crystal; symmetry; case; functional; remark; substitutional energy [eV]
1T-PtSe2; P-3m1; In substituting for Pt, 1 in 9; PET-OMAD-S (machine-learned potential); doubtful: it includes the strain energy of another functional's geometry; 0.5